Computed values

When RuO4 adsorbed on α-cristobalite SiO2(101) with 4.9 Q³ silanols per nm² (simulation cell cross-section 1.63 nm²) is calculated with transition-state theory on rev-vdW-DF2//r²SCAN+rVV10 (remark: not checked against measurements), the common logarithm of k_des in s⁻¹ for the molecularly adsorbed species leaving intact at 150 °C is 12.5.